Within HSE06, Mg2MnWO6 in R3 is found to have a computed band gap of 3.4 eV.